NaHZnP$_{2}$O$_{7}$ (P$\bar{1}$), +3% uniaxial strain along [100] by DFT-PBE => cell length a 6.787 angstrom, b-axis length 6.532 angstrom, unit cell dimension c 6.843 angstrom, crystal density 3.167 g/cc, average nearest-neighbor distance 1.568 angstrom, shortest Na–neighbor distance in the first coordination shell 2.417 angstrom